Calculations on the Σ65 (11 3 0)[001] symmetric tilt grain boundary in bcc W with PBEsol+SOC + Landauer transport (remark: the same calculation in r2SCAN missed its lab check) yield an ASR (area-specific resistance) of 1.08 fΩ m², an electron reflection coefficient R (mean) of 46.7 % and an area-normalized Landauer conductance of 0.4312 ×10¹⁵ S/m². With PBEsol + Landauer transport, we obtain for the Σ7 (312) twin boundary in B20 CoSi (remark: the same calculation in r2SCAN missed its lab check on pure metals' clean boundaries; sensitive to the cell, as the crystal has few channels; its magnetic state is unsure) an ASR (area-specific resistance) of 32.3 fΩ m², an electron reflection coefficient R (mean) of 71.0 % and an area-normalized Landauer conductance of 0.02201 ×10¹⁵ S/m². Calculations on the Σ59 (7-13)[11-2] symmetric tilt grain boundary in fcc Cu with LAK + Landauer transport (remark: the same calculation in r2SCAN missed its lab check) yield an ASR (area-specific resistance) of 0.156 fΩ m², an electron reflection coefficient R (mean) of 15.2 % and an area-normalized Landauer conductance of 0.9715 ×10¹⁵ S/m². With PBEsol+SOC + Landauer transport, we obtain for the bcc Mo(110) / 3 atomic planes of Ta-terminated rock-salt TaN(111) / bcc W(110) junction (listed from the bottom up, matched at 6:5:6 surface cells, strained by up to 1.1%, each crystal's close-packed rows turned from the last one's by 19° then 19°) (remark: the same calculation in r2SCAN missed its lab check on sharp joins of pure metals; an idealized interface) an ASR (area-specific resistance) of 2.12 fΩ m², an average probability that an electron coming from the lower Mo is reflected of 74.0 %, a ⟨R⟩ for electrons impinging from the top W lead of 58.8 % and an area-normalized Landauer conductance of 0.3126 ×10¹⁵ S/m². With r2SCAN + Landauer transport, we obtain for the Σ57 (774)[1-10] symmetric tilt grain boundary in bcc Nb (remark: this method missed its lab check; may not be converged) an ASR (area-specific resistance) of 0.549 fΩ m², an electron reflection coefficient R (mean) of 50.6 % and an area-normalized Landauer conductance of 0.9226 ×10¹⁵ S/m². Calculations on the bcc Ta(110) / bcc W(110) junction (listed from the bottom up, strained by up to 2.1%, close-packed rows parallel) with PBEsol + Landauer transport (remark: the same calculation in r2SCAN missed its lab check; an idealized interface) yield an ASR (area-specific resistance) of 1.03 fΩ m², an average probability that an electron coming from the lower Ta is reflected of 70.2 %, a ⟨R⟩ for electrons impinging from the top W lead of 40.0 % and an area-normalized Landauer conductance of 0.5333 ×10¹⁵ S/m². With LAK + Landauer transport, we obtain for the Σ21 (111) twist grain boundary in fluorite NiSi2 (remark: the same calculation in r2SCAN missed its lab check on pure metals' clean boundaries) an ASR (area-specific resistance) of 3.96 fΩ m², an electron reflection coefficient R (mean) of 68.6 % and an area-normalized Landauer conductance of 0.1730 ×10¹⁵ S/m². With r2SCAN + Landauer transport, we obtain for the (0001) hcp Ru/(110) bcc Mo heterojunction (mean of 3 small samples, listed from the bottom up, matched at 15:14 surface cells, strained by up to 1.4%, each crystal's close-packed rows turned from the last one's by 11°, with about 25% of the atoms exchanged at random between the two interfacial planes) (remark: this method missed its lab check on sharp joins of pure metals; the mixing is imposed, and needn't be stable) an ASR (area-specific resistance) of 0.805 fΩ m².